Simulation summary

[rev-vdW-DF2] the reaction CH3OH* → CH3O* + H* on Ru(0001) precovered with 2.0 CH2CHCHCH2 per nm², 1.02 nm² cell (remark: this method missed its lab check on clean surfaces' barriers): activation barrier from the adsorbed reactant = 0.53 eV, reverse activation barrier from the separately adsorbed products = 1.13 eV
[rev-vdW-DF2] the reaction cyclo[C(CH3)CH(O)CHCHCH]* → (MeCp)* + O* on Ir(100) (remark: this method missed its lab check): activation barrier from the adsorbed reactant = 0.62 eV